Within HSE12, the (11-20) surface of HfTi3C2N2 in R3m (6.1 Å film) is found to have a density of states N(E) averaged over approximately E$_F$ ± 0.2 eV of 0.328 states/eV per atom.
The (010) surface of La3Ni3Ge2 in Cmcm (10.3 Å film) was studied in r2SCAN, where its density of states N(E) averaged over approximately E$_F$ ± 0.2 eV equals 0.674 states/eV per atom.
Within HSE06, VCo2NiSi5 in P3m1 is found to have a density of states N(E) averaged over approximately E$_F$ ± 0.2 eV of 0.185 states/eV per atom.
Within TM, the (010) surface of Ba2PdGa2 in C2/m (8.6 Å film) is found to have a density of states N(E) averaged over approximately E$_F$ ± 0.2 eV of 0.864 states/eV per atom.
ScPdAuZn(110) surface in F$\bar{4}$3m, No. 216 (13.5 Å thick film) was studied in HSE06, where its density of states N(E) averaged over approximately E$_F$ ± 0.2 eV equals 0.413 states/eV per atom.
Within HSEsol, CaCu$_2$Ge(10$\bar{1}$0) surface in P6$_3$/mmc, No. 194 (10.7 Å thick film) (remark: doubtful) is found to have a density of states N(E) averaged over approximately E$_F$ ± 0.2 eV of 0.347 states/eV per atom.
Within vdW-DF, Au$_5$Cu$_4$Ge(101) surface in P4/mmm, No. 123 (12.2 Å thick film) is found to have a density of states N(E) averaged over approximately E$_F$ ± 0.2 eV of 0.266 states/eV per atom.
Within HSE03, CrRh$_3$(11$\bar{2}$0) surface in P$\bar{6}$m2, No. 187 (4.0 Å thick film) is found to have a density of states N(E) averaged over approximately E$_F$ ± 0.2 eV of 0.871 states/eV per atom.
BaAuZn$_2$Si in I4mm, No. 107 was studied in TASK, where its density of states N(E) averaged over approximately E$_F$ ± 0.2 eV equals 0.320 states/eV per atom.
SrNiSi(001) surface in P2$_1$3, No. 198 (9.4 Å thick film) was studied in r2SCAN, where its density of states N(E) averaged over approximately E$_F$ ± 0.2 eV equals 0.622 states/eV per atom.
NbFeIrAl(110) surface in F$\bar{4}$3m, No. 216 (8.6 Å thick film) was studied in PBEsol (remark: doubtful), where its density of states N(E) averaged over approximately E$_F$ ± 0.2 eV equals 0.700 states/eV per atom, its spin polarization near the Fermi level equals 1.42 % and its max. atomic spin moment m$_s$ equals 1.379 μ_B.
Within LDA, PdSe in R3m, No. 160 is found to have a density of states N(E) averaged over approximately E$_F$ ± 0.2 eV of 0.479 states/eV per atom.